DFT results

According to PET-MAD-S 1.6 (machine-learned potential), In2Ga2As3Sb (#6) has a shear modulus (Hill average) of 29.00 GPa, a Young's modulus (Hill average) of 73.79 GPa, a Poisson's ratio (Hill average) of 0.272, a Vickers hardness (empirical estimate) of 4.379 GPa, a longitudinal speed of sound in a polycrystal of 4.107 km/s and a transverse speed of sound in a polycrystal of 2.298 km/s.
At the r²SCAN level, half-Heusler ScAuSn (F-43m) shows a shear modulus (Hill average) of 50.72 GPa, a Young's modulus (Hill average) of 130.3 GPa, an elastic constant C11 of 151.0 GPa, an elastic constant C12 of 75.66 GPa and an elastic constant C44 of 61.91 GPa.
According to EAM (force field), NiCu4Al2 (#160) (remark: doubtful: it relaxed to a cell whose proportions differ from the given one's by over 8%) has a shear modulus (Hill average) of 22.14 GPa, a Young's modulus (Hill average) of 60.76 GPa, an elastic constant C11 of 114.9 GPa, an elastic constant C12 of 60.88 GPa, an elastic constant C13 of 52.87 GPa and an elastic constant C33 of 154.0 GPa.
According to EAM (force field), Fe5Co2 (C2/m) has a shear modulus (Hill average) of 73.85 GPa, a Young's modulus (Hill average) of 195.0 GPa, a Poisson's ratio (Hill average) of 0.320, a longitudinal speed of sound in a polycrystal of 5.838 km/s, a transverse speed of sound in a polycrystal of 3.004 km/s and an elastic Debye temperature of 443.6 K.
At the SevenNet-l3i5 (machine-learned potential) level, PdP2 (#15) shows a shear modulus (Hill average) of 28.01 GPa, a Young's modulus (Hill average) of 75.03 GPa, a Poisson's ratio (Hill average) of 0.339, a longitudinal speed of sound in a polycrystal of 4.604 km/s, a transverse speed of sound in a polycrystal of 2.270 km/s and an elastic Debye temperature of 294.3 K.
According to MACE-MPA-0 (machine-learned potential), YAl3Ga2N6 (P3m1) has a shear modulus (Hill average) of 120.4 GPa, a Young's modulus (Hill average) of 302.9 GPa, an elastic constant C11 of 393.7 GPa, an elastic constant C12 of 123.3 GPa, an elastic constant C13 of 95.74 GPa and an elastic constant C33 of 463.9 GPa.
At the SevenNet-0 (machine-learned potential) level, NaLaTi2O6 (#123) shows a shear modulus (Hill average) of 83.51 GPa, a Young's modulus (Hill average) of 215.8 GPa, an elastic constant C11 of 302.1 GPa, an elastic constant C12 of 94.47 GPa, an elastic constant C13 of 117.6 GPa and an elastic constant C33 of 295.1 GPa.
According to PBE, ordered In0.5Ga0.5Sb (#156) (remark: doubtful) has a shear modulus (Hill average) of 22.51 GPa, a Young's modulus (Hill average) of 56.76 GPa, an elastic constant C11 of 71.57 GPa, an elastic constant C12 of 26.03 GPa, an elastic constant C13 of 18.57 GPa and an elastic constant C33 of 86.85 GPa.
According to MACE-MPA-0 (machine-learned potential), In4GaAl2As7 (#160) has a shear modulus (Hill average) of 23.28 GPa, a Young's modulus (Hill average) of 61.38 GPa, an elastic constant C11 of 94.60 GPa, an elastic constant C12 of 40.10 GPa, an elastic constant C13 of 32.96 GPa and an elastic constant C33 of 106.2 GPa.
At the SevenNet-l3i5 (machine-learned potential) level, NaLaHf2O6 (#123) shows a shear modulus (Hill average) of 80.49 GPa, a Young's modulus (Hill average) of 208.6 GPa, an elastic constant C11 of 317.1 GPa, an elastic constant C12 of 70.97 GPa, an elastic constant C13 of 105.4 GPa and an elastic constant C33 of 338.5 GPa.
According to MACE-MPA-0 (machine-learned potential), Ir2NiCoAl8 (#21) has a shear modulus (Hill average) of 52.70 GPa, a Young's modulus (Hill average) of 128.4 GPa, a Poisson's ratio (Hill average) of 0.218, a longitudinal speed of sound in a polycrystal of 4.724 km/s, a transverse speed of sound in a polycrystal of 2.837 km/s and an elastic Debye temperature of 377.4 K.
According to PET-OMAD-S+D3(BJ) (machine-learned potential), InS (#194) has a shear modulus (Hill average) of 18.76 GPa, a Young's modulus (Hill average) of 48.14 GPa, an elastic constant C11 of 80.90 GPa, an elastic constant C12 of 24.03 GPa, an elastic constant C13 of 17.42 GPa and an elastic constant C33 of 58.31 GPa.
According to GFN1-xTB (tight binding), Bi6Te5Se (P3m1) has a shear modulus (Hill average) of 25.50 GPa, a Young's modulus (Hill average) of 68.58 GPa, an elastic constant C11 of 112.7 GPa, an elastic constant C12 of 40.46 GPa, an elastic constant C13 of 66.68 GPa and an elastic constant C33 of 88.04 GPa.
According to PET-OMat-S (machine-learned potential), ordered Sn0.5Si0.5O2 (#65) has a shear modulus (Hill average) of 117.6 GPa and a Young's modulus (Hill average) of 298.9 GPa.
According to PET-OMAD-S (machine-learned potential), TaP (#187) (on the lattice of MoP) has a shear modulus (Hill average) of 142.2 GPa, a Young's modulus (Hill average) of 368.2 GPa, an elastic constant C11 of 368.2 GPa, an elastic constant C12 of 200.9 GPa, an elastic constant C13 of 273.1 GPa and an elastic constant C33 of 586.0 GPa.
At the PET-OMat-S (machine-learned potential) level, SnGe4C (#156) shows a shear modulus (Hill average) of 26.94 GPa, a Young's modulus (Hill average) of 70.20 GPa, an elastic constant C11 of 86.44 GPa, an elastic constant C12 of 42.14 GPa, an elastic constant C13 of 39.24 GPa and an elastic constant C33 of 125.5 GPa.
According to SevenNet-l3i5 (machine-learned potential), ordered Ta0.5Nb0.5C (#164) has a shear modulus (Hill average) of 131.6 GPa, a Young's modulus (Hill average) of 339.4 GPa, an elastic constant C11 of 437.4 GPa, an elastic constant C12 of 144.8 GPa, an elastic constant C13 of 173.7 GPa and an elastic constant C33 of 588.4 GPa.
At the LDA level, AlN (#225) shows a shear modulus (Hill average) of 242.8 GPa, a Young's modulus (Hill average) of 559.1 GPa, an elastic constant C11 of 466.8 GPa, an elastic constant C12 of 167.8 GPa and an elastic constant C44 of 336.0 GPa. In the lab, AlN (P63mc) shows a shear modulus of 126 GPa (ceramic, hot-pressed). In the lab, AlN (hexagonal, P63mc) shows a Young's modulus of 310 GPa.
According to MACE-MPA-0 (machine-learned potential), AuS (Fm-3m) has a shear modulus (Hill average) of 24.82 GPa, a Young's modulus (Hill average) of 69.20 GPa, an energy relative to the wurtzite structure of -31.97 meV/atom, a Poisson's ratio (Hill average) of 0.394, a longitudinal speed of sound in a polycrystal of 3.699 km/s and a transverse speed of sound in a polycrystal of 1.546 km/s.
According to PET-OMat-S (machine-learned potential), GaInZr2N4 (#65) has a shear modulus (Hill average) of 68.95 GPa and a Young's modulus (Hill average) of 183.2 GPa.
At the PET-OMat-S (machine-learned potential) level, B2 NiTi shows a shear modulus (Hill average) of 32.61 GPa, a Young's modulus (Hill average) of 91.39 GPa, an elastic constant C11 of 179.0 GPa, an elastic constant C12 of 141.8 GPa, an elastic constant C44 of 47.54 GPa and a Poisson's ratio (Hill average) of 0.401. As measured, it has a Young's modulus of 83 GPa (austenite, approximate), a C11 of 180 GPa (B2), a C12 of 150 GPa (B2), a C44 of 40 GPa (B2) and a Poisson's ratio of 0.33 (austenite, typical value for wire). As measured, NiTi (phase not stated) has a shear modulus of 27 GPa (parent (austenite) phase).
At the LDA level, InB3P4 (#215) (remark: doubtful) shows a shear modulus (Hill average) of 78.75 GPa, a Young's modulus (Hill average) of 196.4 GPa, an elastic constant C11 of 219.0 GPa, an elastic constant C12 of 84.74 GPa, an elastic constant C44 of 87.62 GPa and a Poisson's ratio (Hill average) of 0.247.
According to PET-OMat-S (machine-learned potential), W2TaSi6 (#12) has a shear modulus (Hill average) of 150.5 GPa and a Young's modulus (Hill average) of 361.6 GPa.
At the SevenNet-0 (machine-learned potential) level, Nd2CuS4 (#139) shows a shear modulus (Hill average) of 23.78 GPa, a Young's modulus (Hill average) of 65.84 GPa, an elastic constant C11 of 172.3 GPa, an elastic constant C12 of 53.05 GPa, an elastic constant C13 of 60.90 GPa and an elastic constant C33 of 159.0 GPa.